Calculated properties

| crystal | symmetry | functional | result |
|---|---|---|---|
| GaBiTeO$_6$ | P312 | DFT (PBEsol) | volume 12.9 Å^3/atom |
| InPtGe(1 0 0) slab | P4/nmm | r2SCAN+rVV10 | E$_{surf}$ 1.16 J/m² |